Computed values

Crystal	Space group	Case	Method	Remark	Formation energy [eV]
L21 GaNi2Sc	-	V_Ni^×, 32-atom cell, chemical potentials of the pure elements	optPBE-vdW	-	0.5
monoclinic Pt6Y2P	C2/m	Pt_i^×, 36-atom cell, chemical potentials of the pure elements	PET-OMAD-S (machine-learned potential)	-	2.4
rhombohedral Ga4CoRh2La	R-3m	V_Rh^×, 32-atom cell, chemical potentials of the pure elements	N12	doubtful: it includes the strain energy of another functional's geometry	2.1
tetragonal Pt6HfSc	P4/mmm	V_Pt^× (next to 4 Hf and 8 Pt), 32-atom cell, chemical potentials of the pure elements	HSE06	doubtful: it includes the strain energy of another functional's geometry	2.4
monoclinic ordered YHf0.5Zr0.5N2	P2/m	V_Hf^×, 64-atom cell, chemical potentials of the pure elements	PBEsol	doubtful	4.5
BaLaBi	I4/mmm	neutral La interstitial, 30-atom cell, from the pure elements	HSE06	doubtful: it includes the strain energy of another functional's geometry	2.0
CdHgZn3Te5	Cm	neutral Te vacancy (site 2 of 5), 30-atom cell, from the pure elements	mBEEF	doubtful: it includes the strain energy of another functional's geometry	1.8
cubic GaZnPdRu	F-43m	Ru_Zn^×, 32-atom cell, chemical potentials of the pure elements	r2SCAN+rVV10	-	2.1
trigonal PtZrHfTe6	P3m1	V_Te^× (site 5 of 6), 36-atom cell, chemical potentials of the pure elements	r2SCAN	doubtful: it includes the strain energy of another functional's geometry	1.6
Ag2SnSb	P21/m	neutral Sn vacancy, 32-atom cell, from the pure elements	HSE06	doubtful: it includes the strain energy of another functional's geometry	0.5
MgScNi	P4/mmm	neutral Ni vacancy, 24-atom cell, from the pure elements	LDA	doubtful: it includes the strain energy of another functional's geometry	1.1
tetragonal In3AgSb2Te2	P-4m2	Sb_Ag^×, 32-atom cell, chemical potentials of the pure elements	r2SCAN+D3(BJ)+SOC	doubtful: it includes the strain energy of another functional's geometry	2.0